DFT results

Formula, Symmetry, Case, Theory, Result
In2GaP3, I-4m2, "(100) surface, 4.0 Å film", HSE06@PBE, VBM depth below vacuum 5.76 eV
Ge2SbGaTe5, P3m1, "neutral Te monovacancy (next to 3 Ga and 3 Ge), pure-element reservoirs, 36-atom supercell", rev-vdW-DF2, energy of formation 1.24 eV
Cu3NiAl4, Im-3m, -, r2SCAN meta-GGA, average DOS within approximately ±0.4 eV of the Fermi level 0.205 states/eV per atom
PtCu2, I4/mmm, "(001) slab, 9.8 Å slab", DFT (PBEsol), WF 4.52 eV
ordered Si0.5Ge0.5, P3m1, "neutral Ge self-interstitial, 24-atom supercell under +1.5% (0001) biaxial strain ({111} of the parent cubic lattice)", DFT (PBEsol), calculated electronic gap between occupied and empty levels 0.000 eV
SnGeSi4, Cm, -, DFT-LDA, calculated VBM–CBM gap 0.00 eV
shandite-type Co3Sn2S2, -, "neutral S monovacancy, pure-element reservoirs, 28-atom supercell", PET-OMat-S (machine-learned potential), energy of formation 2.38 eV
ZnSnN2, R3m, "(11-20) slab, 6.8 Å slab", DFT (PBE), E_surf 1.16 J/m^2